Computed values

Formula	Symmetry	System	Method	Remark	Result
Hg3AsSe4I	P63mc	2D form, 1 layer	HSE06@PBE	doubtful	electron affinity 3.6 eV
ordered RuGe0.5Si0.5(001) surface	P21	9.5 Å film	PBEsol	-	vacuum work function 4.6 eV
HfSn3O8	C2/m	fluorine dopant on an oxygen site (site 3 of 3), 1 in 16	SevenNet-0+D3(BJ) (machine-learned potential)	-	ΔE_sub 0.5 eV
In3PAsSb	Pm	neutral P-on-In antisite (site 1 of 6), 24-atom cell	PBE	-	average outward displacement of the defect's nearest neighbors -0.110 angstrom; maximum displacement of a host atom from its unrelaxed position 0.151 angstrom
B27 titanium monosilicide(001) surface	-	7.5 Å film	PBEsol	-	near-Fermi-level density of states (DOS, window half-width ≈ 0.2 eV) 1.063 states/eV per atom
Ni2Au3Al3(110) surface	P4mm	9.2 Å film	r2SCAN	-	surface energy γ 0.9 J/m²
W2Mo2SeS3Te4	-	2D form	r2SCAN	-	average nearest-neighbor distance ⟨dNN⟩ 2.526 angstrom; vertical distance between the top and bottom atoms 3.525 angstrom; unit-cell parameter a 6.768 angstrom; b-axis length 11.73 angstrom; mean bond length at the S site for 3-fold coordination 2.430 angstrom; mean bond length at the Se site for 3-fold coordination 2.565 angstrom
B2 LiHg(110) surface	-	9.2 Å film	PBEsol	-	vacuum work function 3.6 eV
In2NAs	Pmn21	(100) surface, 5.8 Å film	PBE+D3(BJ)	-	ionization energy 5.1 eV
Ga3Al2As3Sb2(11-20) surface	R3m	8.3 Å film	PBE+D3(BJ)	-	electron affinity 3.9 eV
orthorhombic dicalcium stannide(001) surface	-	19.2 Å film	PBE+D3(BJ)	doubtful: it includes the strain energy of another functional's geometry	surface energy γ 1.2 J/m²
ordered SnS1.5Se0.5	Imm2	iodine dopant on a selenium site, 1 in 4	r2SCAN	doubtful: it includes the strain energy of another functional's geometry	ΔE_sub 0.4 eV
MoReS4	Cm	2D form, 2 layers	PBE	-	near-Fermi-level density of states (DOS, window half-width ≈ 0.2 eV) 0.460 states/eV per atom
SnGeO4	Cmmm	neutral H interstitial, 24-atom cell, from the pure elements	RPBE	doubtful: it includes the strain energy of another functional's geometry	formation energy E_f 0.5 eV
rock-salt lead sulfide(110) surface	-	14.6 Å film	r2SCAN+rVV10	-	surface energy γ 0.6 J/m²
Y3LuO6	R3	barium dopant on an yttrium site (site 1 of 3), 1 in 9	PBE	-	highest spin moment of any atom 0.159 μ_B